DFT results

According to rev-vdW-DF2, an ordered monolayer of the phosphonic acid C8H19O3P (R-PO(OH)2 → RPO3H* + ½ H2, R = octyl) on adsorbate-free Cu(111) surface (4.55 molecules per square nanometre, with 1 in the computational cell) (remark: this kind of calculation missed its lab check; such changes were mostly too negative) has a ΔΦ of -1.15 eV.

At the r²SCAN+rVV10 on rev-vdW-DF2 geometries level, an ordered monolayer of the carboxylic acid C11H5F17O2 (R-COOH → RCOO* + ½ H2, R = 1H,1H,2H,2H-perfluorodecyl) on adsorbate-free Ru(0001) surface (2.27 molecules per square nanometre, with 1 in the computational cell) (remark: this kind of calculation missed its lab check; such changes were mostly too negative) shows a ΔΦ of -0.73 eV.

According to BEEF-vdW on rev-vdW-DF2 geometries, an ordered monolayer of the aminosilane C10H17NSi (O-H* + R-SiMe2(NMe2) → O-SiMe2R* + HNMe2, R = phenyl) on (0001) plane of low quartz (α-SiO2) with a silanol number of 9.7 OH/nm² (all geminal) (3.25 molecules per square nanometre, with 2 in the computational cell) (remark: this kind of calculation missed its lab check; such changes were mostly too negative; includes a rearrangement of the surface) has a work function shift relative to the uncoated surface, from the vacuum potential step in the absence of band bending of -1.45 eV.

At the optB88-vdW on rev-vdW-DF2 geometries level, an ordered monolayer of the sulfonic acid C18H38O3S (R-SO3H → RSO3* + ½ H2, R = octadecyl) on adsorbate-free Co(0001) surface (3.17 molecules per square nanometre, with 1 in the computational cell) (remark: this kind of calculation missed its lab check; such changes were mostly too negative; noisy by about 0.05 eV) shows a ΔΦ of -0.09 eV.

According to BEEF-vdW on rev-vdW-DF2 geometries, an ordered monolayer of the alcohol C4H10O (R-OH → RO* + H*, R = butyl, H* on a surface anion) on HfO2(-111) (monoclinic, clean surface) (4.58 molecules per square nanometre, with 2 in the computational cell) (remark: this kind of calculation missed its lab check; such changes were mostly too negative; protons moved, so the layer isn't quite the equation's product) has a work function shift relative to the uncoated surface, from the vacuum potential step in the absence of band bending of -1.47 eV.

At the BEEF-vdW on rev-vdW-DF2 geometries level, an ordered monolayer of the carboxylic acid C7H6O2 (R-COOH → RCOO* + ½ H2, R = phenyl) on adsorbate-free W(110) surface (3.54 molecules per square nanometre, with 1 in the computational cell) (remark: this kind of calculation missed its lab check; such changes were mostly too negative; a carboxylate has bent over, and binds through its carbon too) shows a ΔΦ of -0.55 eV.

According to r²SCAN+rVV10 on rev-vdW-DF2 geometries, an ordered monolayer of the carboxylic acid C11H5F17O2 (R-COOH → RCOO* + H*, R = 1H,1H,2H,2H-perfluorodecyl, H* on a surface anion) on pristine (111) face of Cu2O (1.61 molecules per square nanometre, with 1 in the computational cell) (remark: this kind of calculation missed its lab check; such changes were mostly too negative; a non-stoichiometric surface may be more stable; protons moved, so the layer isn't quite the equation's product; includes a rearrangement of the surface; the reference surface relaxed to a lower form) has a work function shift relative to the uncoated surface, from the vacuum potential step in the absence of band bending of -0.31 eV.

At the rev-vdW-DF2 level, an ordered monolayer of the phosphonic acid C6H7O3P (R-PO(OH)2 → RPO3* + H2, R = phenyl) on adsorbate-free Mo(110) surface (4.09 molecules per square nanometre, with 2 in the computational cell) (remark: this kind of calculation missed its lab check; such changes were mostly too negative) shows a ΔΦ of -1.69 eV.

At the rev-vdW-DF2 level, an ordered monolayer of the aminosilane C10H17NSi (O-H* + R-SiMe2(NMe2) → O-SiMe2R* + HNMe2, R = phenyl) on hydroxylated α-Al2O3(0001), with 15.3 bridging OH per nm² (2.56 molecules per nm², 2 per cell) (remark: this kind of calculation missed its lab check; such changes were mostly too negative) shows a work function shift relative to the uncoated surface, from the vacuum potential step in the absence of band bending of 0.21 eV.

According to BEEF-vdW on rev-vdW-DF2 geometries, an ordered monolayer of the phosphonic acid C12H27O3P (R-PO(OH)2 → RPO3H* + ½ H2, R = dodecyl) on adsorbate-free Ag(111) surface (3.47 molecules per square nanometre, with 1 in the computational cell) (remark: this kind of calculation missed its lab check; such changes were mostly too negative) has a ΔΦ of -0.40 eV.

At the optB88-vdW on rev-vdW-DF2 geometries level, an ordered monolayer of the alcohol C12H26O (R-OH → RO* + H*, R = dodecyl, H* on a surface anion) on WO3(001) (monoclinic, clean surface) (3.69 molecules per square nanometre, with 2 in the computational cell) (remark: this kind of calculation missed its lab check; such changes were mostly too negative; protons moved, so the layer isn't quite the equation's product) shows a work function shift relative to the uncoated surface, from the vacuum potential step in the absence of band bending of -2.00 eV.

According to rev-vdW-DF2, an ordered monolayer of the phosphonic acid C12H27O3P (R-PO(OH)2 → RPO3H* + ½ H2, R = dodecyl) on pristine (100) face of TiN (3.2 molecules per square nanometre, with 2 in the computational cell) (remark: this kind of calculation missed its lab check; such changes were mostly too negative) has a ΔΦ of 0.32 eV.

At the BEEF-vdW on rev-vdW-DF2 geometries level, an ordered monolayer of the thiol C8H18S (R-SH → RS* + H*, R = octyl, H* on a surface anion) on bare rutile SnO2(110) (2.33 molecules per square nanometre, with 1 in the computational cell) (remark: this kind of calculation missed its lab check; sensitive to the slab's thickness; such changes were mostly too negative) shows a work function shift relative to the uncoated surface, from the vacuum potential step in the absence of band bending of -1.29 eV.